Calculated properties

| crystal | system | functional | remark | result |
|---|---|---|---|---|
| (101) surface of α-cristobalite SiO2 with 4.9 Q³ silanols/nm² | band of the symmetric C-H stretch of CH3 bonded to Ga (2 modes per cell) at the reacting site after the step Hf-O-H* + GaMe3 → Hf-O-GaMe2* + CH4 (earlier: HfCl4 binds at O-H and loses Cl as HCl, then H2O replaces the grafted group's Cl with OH, releasing HCl (three times)), slab model with a cell area of 1.6 nm² | PBEsol | the product may have lower forms | mean internuclear distance r of the bonds taking part in the stretch 1.102 Å |
| Si(111), with one H on each top Si atom | band of the symmetric Si-C stretch of CH3 bonded to Si (mixed with the bend of SiH bonded to three Si; one mode per cell) at the reacting site after the step Si-H* + SiMe3(NMe2) → Si-SiMe3* + HNMe2, 1.2 nm² cell | r2SCAN+rVV10 | the product may have lower forms | mean internuclear distance r of the bonds taking part in the stretch 1.872 Å; Cartesian IFC between the bonded atoms in the bond direction 14.1 eV/Å²; contribution of the assigned motion to the band 46 % |
| β-Si3N4(0001) with 6.0 OH and 6.0 NH per nm² | band of the Si-O stretch of OH bonded to Si (mixed with the antisymmetric Si-N stretch of NH bonded to two Si; the lower in wavenumber of 2 such; 6 modes per cell), 1.5 nm² cell | rev-vdW-DF2 | - | mean internuclear distance r of the bonds taking part in the stretch 1.645 Å |
| pristine Mo(110) | band of the antisymmetric C-H stretch of CH3 bonded to Al and Mo (one mode per cell) at the reacting site after the step AlHMe2 → AlMe2* + H*, slab model with a cell area of 1.1 nm² | rev-vdW-DF2 | the product may have lower forms | mean internuclear distance r of the bonds taking part in the stretch 1.104 Å |
| amorphous InGaZnO4 with 6.9 OH per nm² | band of the Al-O stretch of O bonded to Al, In and Zn (mixed with the skeletal bend at Al bonded to Cl and three O; Zn-O stretch of O bonded to Al, In and Zn; the lower in wavenumber of 2 such; one mode per cell) at the reacting site after the step O-H* + O-AlCl2* → (O)2AlCl* + HCl (earlier: AlCl3 monomer binds at O-H and loses Cl as HCl), 1.2 nm² cell | PBEsol | one small patch, and a learned potential made the glass; other bonds also changed, which the equation doesn't show; the product may have lower forms | mean internuclear distance r of the bonds taking part in the stretch 1.807 Å |
| pristine Ru(0001) | band of the symmetric C-H stretch of CH3 bonded to three Ru (2 modes per cell) at the reacting site before the step AlMe2* → AlMe* + Me* (earlier: AlMe3 monomer dissociates at its bond to Me), slab model with a cell area of 1.0 nm² | PBEsol | one Me had left the Al atom beforehand, which the equation doesn't show; other bonds also changed, which the equation doesn't show | mean internuclear distance r of the bonds taking part in the stretch 1.136 Å |